According to PBEsol+DMFT, Zn2MnO3 [P-3m1] has a largest lasting moment of a d shell in the paramagnet of 4.842 μB and a largest instantaneous moment of a d shell of 4.857 μB.
According to CHGNet 0.3.0 (machine-learned potential), Bi2RuFeO6 [P4/mmm] has a volume of 12.6 Å³ per atom.
According to r2SCAN meta-GGA, Ti2NiPt [Pmm2] (pressurized to 2 GPa) has a density of states within about 0.2 eV of the Fermi level of 0.977 states/eV per atom and a mean Fermi velocity of 2.895 10⁵ m/s.
According to PET-OMat-S (machine-learned potential), Cr2Pt3Cu [P4/mmm] has a volume of 13.6 Å³ per atom.
According to AM05, RbMg4Sb3 [P4/mmm] (+1% uniaxial strain along [001], other dimensions held) has a hole mass (harmonic mean over directions) of 0.554 m_e, an energy relative to the unstrained cell of 0.275 meV/atom and a uniaxial stress, positive in tension of 0.291 GPa.
At the PBEsol+SOC level, ordered Mg0.5Zn0.5La2Ag [R-3m] (keeping the MgSc4Ag2Zn lattice) shows a density of states within about 0.2 eV of the Fermi level of 0.834 states/eV per atom.
According to r2SCAN meta-GGA, SrCa7Ni4 [P1] (+1.5% biaxial strain in the (100) plane) has a lattice constant a of 7.269 Å, a lattice constant b of 7.367 Å, a lattice constant c of 7.933 Å, a density of 2.734 g/cm³, a mean distance to the nearest neighbour of 2.719 Å and a shortest distance from Ni to its first shell of neighbours of 2.308 Å.
At the GGA-PBEsol level, Na2ThP2 [P-3m1] (remark: without LO-TO splitting) shows a top optical phonon of 259 cm⁻¹.
According to HSE06 hybrid DFT, ordered SrSe0.25Te0.75 [Cmmm] (keeping the Ca4SeTe3 lattice) has a computed band gap of 1.88 eV.
At the r2SCAN+D3(BJ) level, HfZrMoSe6 [R3] shows a density of states within about 0.2 eV of the Fermi level of 0.342 states/eV per atom, a spin polarisation near the Fermi level of 92.36 % and a largest spin moment on one atom of 1.781 μB.
According to GFN1-xTB (tight binding), TaWZr2S8 [P3m1] (remark: doubtful: it relaxed to a cell whose proportions differ from the given one's by over 8%) has a density of states within about 0.4 eV of the Fermi level of 0.412 states/eV per atom.
According to r2SCAN+rVV10, CsLuCl2Br2 [R3m] (pressurized to 2 GPa) has a computed smallest direct gap of 4.925 eV.